{"compound": "BSn₃Zr₅", "space_group": "P6₃/mcm", "system": "uniaxial strain ε = +1% along [11̄00]", "method": "PET-OMat-S (machine-learned potential)", "volume [Å³ per atom]": 20.7}
{"compound": "BaGeIrO₆", "space_group": "P312", "system": "biaxial ε∥ = -1%, (0001) plane", "method": "HSE06", "largest spin moment on one atom [μB]": 1.588}
{"compound": "Cu₂Ni₅Ti", "space_group": "I4/mmm", "system": "biaxial ε∥ = -1.6%, (001) plane", "method": "HSE06", "volume [Å³ per atom]": 11.1}
{"compound": "UCd2O5", "space_group": "C2/c", "system": "+3% biaxial strain in the (001) plane", "method": "r²SCAN", "energy relative to the unstrained cell [meV/atom]": 8.295, "mean in-plane stress, positive in tension [GPa]": 3.200}
{"compound": "CrCu₂Pd₅", "space_group": "I4/mmm", "method": "MACE-MPA-0 (machine-learned potential)", "remark": "not the ground state", "formation energy [eV per atom]": -0.09}
{"compound": "MoNbSi", "space_group": "Pnma", "method": "PBEsol+DMFT", "largest lasting moment of a d shell in the paramagnet [μB]": 0.135, "largest instantaneous moment of a d shell [μB]": 1.728, "mass enhancement of the quasiparticles": 1.113}
{"compound": "NaCd2InS4", "space_group": "Fmm2", "method": "PBEsol", "median energy of the optical transitions [eV]": 5.482}
{"compound": "Ge₄MnRu₃", "space_group": "R3", "method": "PET-OMat-S (machine-learned potential)", "lowest optical phonon at the zone centre (negative if imaginary) [cm⁻¹]": 106.1}
{"compound": "cubic Laves phase Co₂Ta", "experiment": "a = 6.72 Å (β, C15 Cu2Mg type, high-temperature phase); Co2Ta (α, MgZn2 type, P63/mmc): density = 12.73 g/cm³ (X-ray density, X-ray diffraction)", "method": "r²SCAN", "density [g/cm³]": 12.88, "mean distance to the nearest neighbour [Å]": 2.525, "lattice constant a [Å]": 6.754, "mean distance from the Co site to its 6 nearest neighbours [Å]": 2.388}
{"compound": "Ni₃Pd₂Pt", "space_group": "R3̄m", "system": "keeping the Co₂PtNi₃ lattice", "method": "PBEsol", "net magnetic moment [μB per atom]": 0.49}
{"compound": "FeNi₂", "space_group": "P3̄m1", "method": "PBEsol", "volume [Å³ per atom]": 10.6}
{"compound": "C10H5FN2", "space_group": "P-1", "system": "at 1.5 GPa", "method": "rVV10", "calculated smallest direct gap [eV]": 2.087}